Computed values

At the r2SCAN+rVV10 level, a bilayer of GaSe-type GaInTe2 (Te-In-Ga-Te from the bottom) on GaSe-type GaInTe2 (Te-Ga-In-Te from the bottom) sliding from AbbA BaaB to AbbA CbbC stacking (sites lettered from the bottom, anions in capitals) (remark: not checked against measurements) shows a lattice constant (fixed at the lone layer's) of 4.176 Å, a magnitude of the electrostatic potential step across a lone GaSe-type GaInTe2 layer on this lattice of 0.125 V, an interlayer binding energy (in AbbA BaaB stacking) of 14.65 meV/Å², a sliding barrier (out of AbbA BaaB stacking) of 20.39 meV per unit cell, a sliding barrier per area (out of AbbA BaaB stacking) of 1.350 meV/Å² and a sliding barrier (out of AbbA CbbC stacking) of 16.14 meV per unit cell.
At the rev-vdW-DF2 level, a 6-layer stack of BN in Ab Bc Ca Bc Ca Bc stacking (sites lettered from the bottom, anions in capitals) (remark: not checked against measurements) shows a lattice constant (fixed at the lone layer's) of 2.509 Å, an electrostatic potential step (vacuum above minus below) of 141.1 mV and an out-of-plane 2D polarization (positive upward) of 1.249 pC/m.